Computed values

We ran r2SCAN on the (01-13) surface of Co4Cr2O9 [P321] (remark: may be polar) and found that its surface formation energy is 1.94 J/m2.
When the lithium molybdenum oxide LiMoO2 [P-1] is calculated with AMSET without the carriers' screening of phonons (r²SCAN's bands fitted to HSE06's, with spin-orbit coupling), the μn at 900 K from AMSET is 3 cm² V⁻¹ s⁻¹, the AMSET power factor at 900 K and optimal electron doping is 12.9 μW/(cm K²), the thermoelectric power from AMSET for 10¹⁹ electrons/cm³ at 900 K is -587 μV/K, the maximum figure of merit zT under electron doping at 900 K using an assumed lattice thermal conductivity is 0.86, the 1/τ_POP (electrons, pure crystal, 900 K) is 427.6 per ps and the polar optical phonon (POP) fraction of intrinsic electron scattering at 900 K is 94 %.
We ran r²SCAN+rVV10 on In3Ga4AlSe12S8 [P1] and found that its ΔHf is -0.52 eV/atom.
When Na2ZnSnO4 [Pc] is calculated with r²SCAN+rVV10, the volumetric mass density is 4.27 g/cc and the energy of cohesion is 4.11 eV/atom.
We ran PBEsol on the Cu-Be compound CuBe [P2_13] and found that its logarithmic average phonon frequency ω_log is 22.4 meV, its λL (clean limit) is 37 nm, its coherence length ξ of the defect-free superconductor is 131 nm, its relative width of the superconducting gap distribution on the Fermi surface is 63 % and its electron–phonon coupling constant times mean square phonon energy is 775 meV².
We ran HSE06 on the thallium lanthanum sulfide TlLaS2 [R-3m] and found that its computed Eg (direct) is 3.20 eV.
When LiZnGe2N4 [I-4] is calculated with r²SCAN+rVV10, from the Fermi surface, the mean plasma frequency is 1.59 eV.
We ran r²SCAN, harmonic on Ti2Os2Ir2ZnSi [R-3m] (element: Zn) and found that its one-dimensional root-mean-square displacement of zinc at 298 K from r2SCAN is 0.064 Å.